DFT results

Calculations on Sc6Mg5Tl [Cmmm] with DFT (r2SCAN) yield a number of 3d electrons per scandium atom in filled states of 2.0, a DOS-weighted average of E − E_F over occupied Sc 3d states of -1.00 eV, a number of 6s electrons per thallium atom in filled states of 1.5, a DOS-weighted average of E − E_F over occupied Tl 6s states of -7.14 eV, a number of 6p electrons per thallium atom in filled states of 3.3 and a DOS-weighted average of E − E_F over occupied Tl 6p states of -2.07 eV. Calculations on trigonal ordered Ba0.5Ca0.5AuZn [P-3m1, No. 164] with DFT (r2SCAN) yield a number of 5p electrons per barium atom in filled states of 6.0, a DOS-weighted average of E − E_F over occupied Ba 5p states of -14.04 eV, a number of 5d electrons per gold atom in filled states of 9.8, a DOS-weighted average of E − E_F over occupied Au 5d states of -4.74 eV, a number of 3d electrons per zinc atom in filled states of 10 and a DOS-weighted average of E − E_F over occupied Zn 3d states of -7.50 eV. With r2SCAN+rVV10, we obtain for monoclinic C4H8Br2CdN8 [P21/c, No. 14] a number of 4d electrons per cadmium atom in filled states of 10, an occupied Cd 4d band center relative to the valence band maximum of -6.85 eV, a number of 2p electrons per carbon atom in filled states of 2.0, an occupied C 2p band center relative to the valence band maximum of -5.66 eV, a number of 2p electrons per nitrogen atom in filled states of 4.0 and an occupied N 2p band center relative to the valence band maximum of -4.54 eV. Calculations on rhombohedral LaMgZn17 [R3m, No. 160] with DFT (r2SCAN) yield a number of 5d electrons per lanthanum atom in filled states of 3.6, a DOS-weighted average of E − E_F over occupied La 5d states of -2.19 eV, a number of 4f electrons per lanthanum atom in filled states of 0.2, a DOS-weighted average of E − E_F over occupied La 4f states of -1.89 eV, a number of 3d electrons per zinc atom in filled states of 10 and a DOS-weighted average of E − E_F over occupied Zn 3d states of -7.83 eV. Calculations on monoclinic C14H11O4Rb [C2/c, No. 15] with r2SCAN+rVV10 yield a number of 2p electrons per oxygen atom in filled states of 4.7 and an occupied O 2p band center relative to the valence band maximum of -2.89 eV. With r2SCAN+rVV10, we obtain for orthorhombic Rb2HgHCl5 [Cmc21, No. 36] a number of 4p electrons per rubidium atom in filled states of 6.0, an occupied Rb 4p band center relative to the valence band maximum of -8.73 eV, a number of 5d electrons per mercury atom in filled states of 9.9, an occupied Hg 5d band center relative to the valence band maximum of -4.95 eV, a number of 1s electrons per hydrogen atom in filled states of 0.5 and an occupied H 1s band center relative to the valence band maximum of -5.36 eV. Calculations on monoclinic C6H4Ag2N2O5 [P21/c, No. 14] with r2SCAN+rVV10 yield a number of 4d electrons per silver atom in filled states of 9.9, an occupied Ag 4d band center relative to the valence band maximum of -2.04 eV, a number of 2p electrons per carbon atom in filled states of 2.1, an occupied C 2p band center relative to the valence band maximum of -6.43 eV, a number of 2p electrons per oxygen atom in filled states of 4.8 and an occupied O 2p band center relative to the valence band maximum of -4.33 eV. With r2SCAN+rVV10, we obtain for Sr2Sn2Bi [P4/mbm] a number of 6p electrons per bismuth atom in filled states of 3.6 and a DOS-weighted average of E − E_F over occupied Bi 6p states of -2.41 eV. With r2SCAN+rVV10, we obtain for triclinic C6H26As2Mn3N8S6 [P-1, No. 2] a number of 3d electrons per manganese atom in filled states of 5.3, an occupied Mn 3d band center relative to the valence band maximum of -2.69 eV, a number of 2p electrons per carbon atom in filled states of 2.7, an occupied C 2p band center relative to the valence band maximum of -7.10 eV, a number of 4s electrons per arsenic atom in filled states of 1.7 and an occupied As 4s band center relative to the valence band maximum of -11.48 eV. Calculations on Ca4AuSnN2 [Amm2] with DFT (r2SCAN) yield a number of 2p electrons per nitrogen atom in filled states of 4.8 and a DOS-weighted average of E − E_F over occupied N 2p states of -1.46 eV. Calculations on rhombohedral Ce4UO8S2 [R-3m, No. 166] with r2SCAN+rVV10 yield a number of 5f electrons per uranium atom in filled states of 2.5, a DOS-weighted average of E − E_F over occupied U 5f states of -2.82 eV, a number of 2p electrons per oxygen atom in filled states of 4.6, a DOS-weighted average of E − E_F over occupied O 2p states of -4.27 eV, a number of 3p electrons per sulfur atom in filled states of 4.3 and a DOS-weighted average of E − E_F over occupied S 3p states of -1.80 eV. With DFT (r2SCAN), we obtain for cubic Y3InN [Pm-3m, No. 221] a number of 2p electrons per nitrogen atom in filled states of 4.1 and a DOS-weighted average of E − E_F over occupied N 2p states of -4.01 eV. With DFT (r2SCAN), we obtain for colusite-type Cu13TiSb3S16 a number of 3d electrons per copper atom in filled states of 9.7, an occupied Cu 3d band center relative to the valence band maximum of -2.21 eV, a number of 3d electrons per titanium atom in filled states of 3.0, an occupied Ti 3d band center relative to the valence band maximum of -3.08 eV, a number of 5s electrons per antimony atom in filled states of 1.5 and an occupied Sb 5s band center relative to the valence band maximum of -10.97 eV. Calculations on orthorhombic Y2Zn3Sn [Fmmm, No. 69] with DFT (r2SCAN) yield a number of 4d electrons per yttrium atom in filled states of 2.5, a DOS-weighted average of E − E_F over occupied Y 4d states of -2.03 eV, a number of 3d electrons per zinc atom in filled states of 9.9, a DOS-weighted average of E − E_F over occupied Zn 3d states of -7.46 eV, a number of 5s electrons per tin atom in filled states of 1.4 and a DOS-weighted average of E − E_F over occupied Sn 5s states of -8.00 eV. With r2SCAN+rVV10, we obtain for tetragonal TlSnSbBr6 [P42nm, No. 102] a number of 5s electrons per antimony atom in filled states of 2.0, an occupied Sb 5s band center relative to the valence band maximum of -8.45 eV, a number of 5p electrons per antimony atom in filled states of 2.1, a number of 4p electrons per bromine atom in filled states of 5.3 and an occupied Br 4p band center relative to the valence band maximum of -2.70 eV. Calculations on hexagonal NiNb3Se6 [P6322, No. 182] with DFT (r2SCAN) yield a number of 3d electrons per nickel atom in filled states of 8.6, a DOS-weighted average of E − E_F over occupied Ni 3d states of -2.61 eV, a number of 4d electrons per niobium atom in filled states of 4.2, a DOS-weighted average of E − E_F over occupied Nb 4d states of -2.71 eV, a number of 4p electrons per selenium atom in filled states of 4.4 and a DOS-weighted average of E − E_F over occupied Se 4p states of -3.58 eV.